Computed values

- Hf3S4Se2 (space group Cm): DFT-PBE (remark: doubtful: it includes the strain energy of another functional's geometry) ΔHf -1.56 eV atom⁻¹
- Ce3ZrO8 (space group C2/m), at 20 GPa: DFT-HSE06 calculated bandgap energy 4.00 eV